Computed values

## a Ge dangling bond (backed by three Ge) near the interface of GeO2 on Ge(001), 0.9 Å into the Ge from interface 1, total charge +1, reaction: Ge-H + H in a bond of the channel → bare Ge + H2
HSE06 results
remark: one path at one site in one model; an end point may not be fully relaxed; the path dips below its end; not checked against measurements
product-state energy referenced to the neutral dangling bond alone, gaseous H₂ and a hole at the valence band edge of Ge: 0.47 eV